Simulation summary

Task: estimate the rev-vdW-DF2 result for InGaSe2 (R3m) (remark: doubtful: the gap is so narrow that the bands may be inverted).
Answer: electron band mass 0.06 m0

Q: What does TPSS give for SrZnNF (P4/nmm)?
A: The electron band mass is 0.28 m0.

Q: What does PBE give for ScTaO4 (P-4m2) (remark: doubtful)?
A: The electron band mass is 0.67 m0.

Task: estimate the r2SCAN result for K2GeF6 (P-3m1) (-1.5% uniaxial strain along [0001]).
Answer: electron band mass 0.69 m0